First-principles data

compound  symmetry  case  theory  remark  result
Y2AuCu  P4/mmm  -  HSE06  without LO-TO splitting  highest Γ-point phonon frequency 157 cm⁻¹
IrNiSi4  P4/mmm  -  HSE06  -  electronic density of states near the Fermi level (within about 0.2 eV) 0.141 states/eV per atom
PbGe  Cm  lattice parameters set to SnGe values  PBEsol  -  lowest zone-center optical phonon frequency (negative if imaginary) 13.99 cm⁻¹
Al3GaTeSe2S  Pm  -  rVV10  -  hole effective mass (harmonic mean over directions) 0.360 mₑ; isotropic shear modulus μ (Hill approximation) 15.79 GPa; Hill-averaged Young's modulus 40.14 GPa; maximum zone-centre vibrational frequency of the computational cell 430.5 cm⁻¹; formation energy referenced to the Pm phases of Ga4TeSe2S and Al4TeSe2S -14.88 meV per atom; ν (Hill average) 0.271
Ba2LaRuO6  R-3  +1.5% biaxial strain parallel to (0001), zero out-of-plane strain  HLE17  not the ground state  net magnetization 0.30 μB/atom
Sr2AlAsO6  Fm-3m  +2% uniaxial strain along [111], other dimensions held  PBEsol  -  E_strained − E_unstrained 4.761 meV per atom; axial stress under uniaxial loading (tensile positive) 7.365 GPa
Hg2Zn5S5Te2  R3m  -  PBEsol  -  E_f -0.47 eV per atom
TaW2  Cmcm  lattice parameters set to TaNb2 values  r2SCAN  -  lowest zone-center optical phonon frequency (negative if imaginary) 107.3 cm⁻¹
SrGa2S4  I422  -  HSE06  -  density ρ 3.522 g/cm3; average nearest-neighbor distance ⟨dNN⟩ 2.415 angstrom; lattice constant a 7.479 angstrom; unit cell dimension c 5.990 angstrom; mean nearest-neighbour (NN) distance of gallium for a coordination number of 4 2.289 angstrom
Lu2CrO6  I-42m  strained +3% in shear between [110] and [001]  PBEsol  -  static dielectric constant ε0 12.9
Sn3PbCl8  Cm  -  PBEsol  -  bulk modulus 19 GPa
Li2CaSe2  P-3m1  -  PBEsol  -  calculated energy gap 2.83 eV
V2Nb2CN  P3m1  -  RPA@r2SCAN  -  E_f -0.67 eV per atom
ZnTlAlSe3Te  P1  -  PBEsol  -  E_f -0.47 eV per atom
SnSi3S4Te4  P1  -  PET-OMAD-S+D3(BJ) (machine-learned potential)  -  isotropic shear modulus μ (Hill approximation) 12.41 GPa; Hill-averaged Young's modulus 30.97 GPa; maximum zone-centre vibrational frequency of the computational cell 542.7 cm⁻¹; ν (Hill average) 0.248
IrRh  R-3m  -  MACE-MPA-0 (machine-learned potential)  -  V/N 14.2 Å^3/atom
InAl2P3  Cc  -  PBEsol  -  E_f -0.45 eV per atom
Sr2AgMg  Amm2  -  LDA  -  E_f -0.15 eV per atom
Cd2SnGeBr8  P-1  -  LDA  doubtful  hole effective mass (harmonic mean over directions) 1.153 mₑ
SrAu2  Fd-3m  -  LDA  without LO-TO splitting  highest Γ-point phonon frequency 177 cm⁻¹
Sr2CaTe3  P-3m1  -  PBEsol  -  bulk modulus 37 GPa
Pd4Al3  Immm  -  r2SCAN+D3(BJ)  -  electronic density of states near the Fermi level (within about 0.4 eV) 0.347 states/eV per atom
AuIn2Pd2Sb  R-3m  -  PBEsol  -  electronic density of states near the Fermi level (within about 0.2 eV) 0.488 states/eV per atom; Drude plasma energy ħω_p averaged over directions 5.897 eV; intraband plasma energy for polarisation parallel to the basal plane 6.591 eV; c-axis unscreened plasma energy 4.173 eV; directionally averaged resistivity–mean free path product 10.81 10⁻¹⁶ Ω m²; in-plane ρλ product 9.466 10⁻¹⁶ Ω m²
Ti2CuPd5  I4/mmm  -1.2% equibiaxial strain in (001)  PBEsol  -  spin polarisation near the Fermi level 45.56 %; maximum atom-resolved spin moment 0.369 μB; E_strained − E_unstrained 3.380 meV per atom; mean in-plane stress (negative in compression) -3.288 GPa
Ba3Mg2Cu2P4  P-3m1  -  PBEsol  -  lattice constant a 4.228 angstrom; unit cell dimension c 16.55 angstrom; density ρ 4.611 g/cm3; average nearest-neighbor distance ⟨dNN⟩ 2.705 angstrom
La2Au2Zn4InGa  C222  -  HSE06  -  E_f -0.52 eV per atom
CuAlSnTe4  I-4  -  r2SCAN+SOC  -  E_f -0.32 eV per atom
Ir3Co  Pm-3m  lattice parameters set to Ir3Rh values  LDA  -  net magnetization 0.00 μB/atom
Ti2GaGe3  Amm2  +1.6% equibiaxial strain in (001)  r2SCAN  -  lattice constant a 3.727 angstrom; unit-cell edge length b 3.718 angstrom; unit cell dimension c 14.05 angstrom; density ρ 6.540 g/cm3; average nearest-neighbor distance ⟨dNN⟩ 2.638 angstrom; shortest Ge nearest-neighbour distance 2.603 angstrom
SrPdCl4  I4/mcm  -  HSEsol  -  V/N 24.7 Å^3/atom
Ge2BiNbO6  R3  -  rVV10  -  lowest zone-center optical phonon frequency (negative if imaginary) 43.79 cm⁻¹
AgZnScSe3  Cm  -  r2SCAN  -  electron effective mass m* 0.33 mₑ